Q: What does r2SCAN give for AlGa4NPAs3 (Cm)?
A: The volumetric mass density is 4.888 g/cm3, the average nearest-neighbor distance ⟨dNN⟩ is 2.236 Å, the unit-cell parameter a is 12.64 Å, the unit cell dimension b is 3.827 Å, the lattice parameter c is 9.342 Å and the lattice parameter β (conventional cell) is 120.0 deg.

Task: estimate the PBEsol result for In2RhSc3 (P4/mmm, No. 123).
Answer: volumetric mass density 6.521 g/cm3, average nearest-neighbor distance ⟨dNN⟩ 2.914 Å, unit-cell parameter a 3.235 Å, lattice parameter c 11.38 Å and average of the 8 shortest interatomic distances from the Rh site 2.769 Å

Task: estimate the HSE06 result for B1 CdS (+4.5% [001] uniaxial strain).
Answer: volumetric mass density 5.794 g/cm3, average nearest-neighbor distance ⟨dNN⟩ 2.695 Å, distance from sulfur to the closest atom in its first coordination shell 2.695 Å, longest S bond length in the first coordination shell 2.849 Å and average Poisson strain -1.142 %
When unstrained CdS (P63mc) is measured, the density is 4.8 g/cm³ (Ag-activated scintillator).

Q: What does r2SCAN give for Sn7InPt4 (P-43m, No. 215)?
A: The volumetric mass density is 10.62 g/cm3, the average nearest-neighbor distance ⟨dNN⟩ is 2.795 Å, the unit-cell parameter a is 6.463 Å, the mean Sn–neighbor distance (4 nearest neighbors) is 2.797 Å and the mean In–neighbor distance (4 nearest neighbors) is 2.809 Å.

Task: estimate the r2SCAN result for VW3Si2C6 (P3m1, No. 156).
Answer: volumetric mass density 8.605 g/cm3, average nearest-neighbor distance ⟨dNN⟩ 1.947 Å, unit-cell parameter a 3.113 Å, lattice parameter c 16.81 Å and average of the 4 shortest interatomic distances from the V site 1.955 Å

Task: estimate the r2SCAN result for SnRbAs (P3m1, No. 156).
Answer: volumetric mass density 4.556 g/cm3, average nearest-neighbor distance ⟨dNN⟩ 2.969 Å, unit-cell parameter a 4.179 Å, lattice parameter c 6.728 Å and average of the 3 shortest interatomic distances from the Rb site 3.420 Å

Q: What does r2SCAN give for Zn3AuCu2La3Mg3 (Imm2, No. 44)?
A: The volumetric mass density is 6.481 g/cm3, the average nearest-neighbor distance ⟨dNN⟩ is 3.012 Å, the unit-cell parameter a is 4.951 Å, the unit cell dimension b is 14.90 Å, the lattice parameter c is 7.014 Å and the mean Cu–neighbor distance (8 nearest neighbors) is 3.026 Å.

Task: estimate the r2SCAN result for PdTa (P4/mmm, No. 123).
Answer: volumetric mass density 14.87 g/cm3, average nearest-neighbor distance ⟨dNN⟩ 2.798 Å, unit-cell parameter a 2.798 Å, lattice parameter c 4.100 Å and average of the 12 shortest interatomic distances from the Pd site 2.832 Å

Q: What does r2SCAN give for Zn4SrBaO6 (C2/m, No. 12)?
A: The volumetric mass density is 6.279 g/cm3, the average nearest-neighbor distance ⟨dNN⟩ is 2.110 Å, the unit-cell parameter a is 5.497 Å, the unit cell dimension b is 10.46 Å, the lattice parameter c is 5.495 Å and the lattice parameter β (conventional cell) is 102.7 deg.

Q: What does r2SCAN give for Zn2CdBeS4 (Cm, No. 8)?
A: The volumetric mass density is 4.046 g/cm3, the average nearest-neighbor distance ⟨dNN⟩ is 2.248 Å, the unit-cell parameter a is 12.67 Å, the unit cell dimension b is 3.784 Å, the lattice parameter c is 6.604 Å and the lattice parameter β (conventional cell) is 99.55 deg.

Q: What does r2SCAN give for Ti4Ta2C3 (P3m1, No. 156)?
A: The volumetric mass density is 8.140 g/cm3, the average nearest-neighbor distance ⟨dNN⟩ is 2.137 Å, the unit-cell parameter a is 3.068 Å, the lattice parameter c is 14.75 Å and the average of the 3 shortest interatomic distances from the Ti site is 2.127 Å.

Q: What does r2SCAN give for AlGaCu2Te4 (I-42m, No. 121)?
A: The volumetric mass density is 5.572 g/cm3, the average nearest-neighbor distance ⟨dNN⟩ is 2.588 Å, the unit-cell parameter a is 6.010 Å, the lattice parameter c is 12.11 Å and the average of the 4 shortest interatomic distances from the Ga site is 2.659 Å.

Q: What does r2SCAN give for Ti2AuNi3Al2 (P-4m2)?
A: The volumetric mass density is 8.025 g/cm3, the average nearest-neighbor distance ⟨dNN⟩ is 2.564 Å, the unit-cell parameter a is 4.167 Å, the lattice parameter c is 6.230 Å and the average of the 8 shortest interatomic distances from the Au site is 2.665 Å.

Q: What does r2SCAN give for InGeSn4Te6 (C2/m, No. 12)?
A: The volumetric mass density is 6.384 g/cm3, the average nearest-neighbor distance ⟨dNN⟩ is 3.090 Å, the unit-cell parameter a is 23.01 Å, the unit cell dimension b is 4.422 Å, the lattice parameter c is 7.738 Å and the lattice parameter β (conventional cell) is 109.4 deg.

Task: estimate the r2SCAN result for TiBaN2 (P4/nmm, No. 129).
Answer: volumetric mass density 5.539 g/cm3, average nearest-neighbor distance ⟨dNN⟩ 2.140 Å, unit-cell parameter a 3.988 Å, lattice parameter c 8.039 Å and average of the 5 shortest interatomic distances from the Ti site 2.039 Å

Q: What does PBEsol give for ErSeF (P4/nmm, No. 129)?
A: The volumetric mass density is 8.588 g/cm3, the average nearest-neighbor distance ⟨dNN⟩ is 2.582 Å, the unit-cell parameter a is 3.821 Å, the lattice parameter c is 7.024 Å and the average of the 13 shortest interatomic distances from the Se site is 3.125 Å.